Simulation summary

At the PET-MAD-S 1.6+D3(BJ) (machine-learned potential) level, 3C-SiC (F-43m) shows a structural energy difference relative to the R3m form of -2.46 meV atom⁻¹.